Computed values

Task: estimate the r2SCAN+rVV10 result for the reaction GeH4(g) + Cl* → H* + GeH3Cl(g) (exchange with a surface group; the two bonds swap partners) at a surface Si atom on Si(001)-(2×1)-Cl surface with the in-plane lattice strained +1.5% from its unstrained value (2.44 nm² supercell) (remark: not checked against measurements).
Answer: adsorption energy before reaction (negative if bound) -0.13 eV, reaction energy (from the separated reactants to the separated products) 0.26 eV, reaction energy (from the separated reactants to the adsorbed products, before desorption) 0.17 eV and desorption energy of the gaseous product 0.09 eV